Simulation summary

(110) YSc4Zn5 surface in No. 123, top layer YSc4Zn5, then YSc4Zn5 by r²SCAN => scalar surface stress ½ Tr f (positive if tensile) 1.2 N/m
(0001) Tb2Co2I surface in No. 194, top layer half a plane of I, then Tb by r²SCAN => E_surf 0.35 J m-2
(10-1) Ca2MnHfO6 surface in No. 14, top layer O, then O and O by r2SCAN+U => magnetic moment within the atomic spheres of the uppermost Mn atoms 2.43 Bohr magnetons
C18H18Br2N2 in No. 14, nitrogen-site oxygen by r2SCAN+rVV10 with HSE06 band edges => transition level ε(0/+1) measured from the VBM 1.52 eV, transition level ε(0/+1) measured down from the CBM 2.64 eV, transition level ε(-1/0) measured from the VBM 4.09 eV, transition level ε(-1/0) measured down from the CBM 0.07 eV
AgCdInSe3 in No. 8, interstitial hydrogen atom by r2SCAN+rVV10 with HSE06 band edges => transition level ε(0/+1) measured from the VBM 0.73 eV, transition level ε(0/+1) measured down from the CBM 0.01 eV
TiNb3S6 in No. 182 by r²SCAN => average volume per atom 18.2 Å3/atom
Sr3BN3 in No. 123, boron-on-nitrogen antisite, site 2g at 0 0 0.34, in the growth that favours it most by r2SCAN with HSE06 band edges (remark: further charges may be stable) => formation energy with the Fermi level at midgap 4.69 eV
Sr2Bi2O2S3 in No. 12, oxygen-site fluorine by r2SCAN with HSE06 band edges => ZPL (h⁺ capture at q = 0) 1.56 eV, d_FC (hole capture, initial charge state 0) 1.01 eV, mean phonon energy E_ph for capture of a hole by the 0 charge state 20 meV, Huang–Rhys factor S (lower bound, hole capture, q = 0) 51.9, classical barrier height E_b for nonradiative h⁺ capture at q = 0 0.07 eV
Nb3TeICl6 in No. 156 by r2SCAN+rVV10 => calculated 1L band gap 0.98 eV
thorium nitride bromide in No. 129, interstitial bromine by r2SCAN+rVV10 with HSE06 band edges => unpaired electron count at charge +1 0.00, unpaired electron count at charge 0 1, unpaired electron count at charge -1 0.00
MgTi2O2(PO4)2 in P21/c, Nb on Ti's site by HSE06 => transition level ε(0/+1) measured from the VBM 3.86 eV, transition level ε(0/+1) measured down from the CBM 1.20 eV
(112) Nb2RhPt surface in No. 139, top layer Nb2RhPt, then Nb2RhPt by r²SCAN => change in distance of the outermost Nb atoms from the slab midplane on relaxation -0.07 Å, change in distance of the outermost Rh atoms from the slab midplane on relaxation -0.09 Å, change in distance of the outermost Pt atoms from the slab midplane on relaxation -0.04 Å
(10-10) hexagonal tungsten disilicide surface, top layer W, then 2 Si and, on the other side, top layer 2 Si, then Si by r²SCAN => average surface formation energy 2.40 J m-2, isotropic part of the mean tensile surface stress 3.5 N/m
(001) Cu3Ti-type Cu3Sn surface, top layer Sn, then Cu by r²SCAN => workfunction 4.57 eV
(001) Ta4VMn5 surface in No. 123, top layer Mn, then V by r²SCAN => workfunction 3.83 eV
Hf2TiPd4As4 in Pm, (10-1) surface, ending in half a plane of As over Pd, Pd, As and Pd by r²SCAN => workfunction 4.74 eV